PET-OMat-S (machine-learned potential) run on ordered CaTlSBr0.25Cl0.75 (space group R3m) (remark: doubtful: it includes the strain energy of another functional's geometry) finished: ΔE_mix vs. R3m CaTlSCl and R3m CaTlSBr = 0.126 meV/atom
DFT-PBEsol run on Y4ScSe7 (space group Cm), neutral Sc-on-Y antisite (site 3 of 4), 36-atom cell, from the pure elements finished: E_form = 0.84 eV
DFT-HSE06 run on Cs2SeS2 (space group Cmc21), As substituting for S, 1 in 12 finished: theoretical largest gap near E_F = 1.537 eV, theoretical HOMO-LUMO energy gap ΔE_HL = 1.537 eV, net spin magnetic moment per cell = 1 Bohr magnetons, maximum local spin moment = 0.313 Bohr magnetons
SevenNet-l3i5 (machine-learned potential) run on W4ReMo3Sn4 (space group Amm2) finished: ΔH_f = 0.11 eV/atom
DFT-PBEsol run on La2Ni3ZnSi4 (space group C222), Mn substituting for Ni (5-fold site), 1 in 9 finished: DOS within ~0.4 eV of E_F = 0.493 states/eV per atom, electron spin polarization in an energy window around E_F = -9.54 %, net spin magnetic moment per cell = 2.567 Bohr magnetons, maximum local spin moment = 2.376 Bohr magnetons
DFT-r2SCAN run on Sr2Au3CuGa4 (space group C222), Ge_{Ga} (site 1 of 3), site fraction 1/12 finished: substitutional energy = 0.32 eV
r2SCAN+rVV10 run on Ag2CuSiS4 (space group I-4), neutral V_{Ag} (site 1 of 2), supercell size: 32 atoms (remark: doubtful: the average over energy may be far from the value at the Fermi level itself, and can even change the other way) finished: DOS within ~0.4 eV of E_F = 0.612 states/eV per atom
DFT-r2SCAN run on LaNi8P2 (space group C2/m), neutral V_{Ni} (next to 9 Ni and 1 P), supercell size: 33 atoms finished: DOS within ~0.4 eV of E_F = 0.720 states/eV per atom